Within HSE06 hybrid DFT, a defect pair of the Cu interstitial and a Sc-for-Hf substitution in monoclinic HfO2 (charge +1, spin 1/2, about C1 symmetry, nucleus: Hf with 7 O at 2.04 to 2.27 Å, 3.76 Å from the atom with the most spin) (remark: hardly checked against measurements for such a metal; the isotropic part lacks core polarization) is found to have a principal component of A(¹⁷⁷Hf) with the smallest absolute value of 2.26 MHz, a ¹⁷⁷Hf A-tensor eigenvalue of intermediate magnitude of 2.30 MHz and a largest-magnitude principal value of the ¹⁷⁷Hf hyperfine tensor of 4.42 MHz.